DFT results

formula & space group & system & functional & result \\
\hline
(100) rutile IrO$_2$ surface & - & 11.4 Å film & PBE & work function φ 6.09 eV \\
CoAl$_5$ & P2/m & under +2% of biaxial strain in the (001) plane ({111} on the underlying cubic axes) & PBEsol & electronic DOS in a window of about ±0.4 eV centered on the Fermi energy 0.426 states/eV per atom \\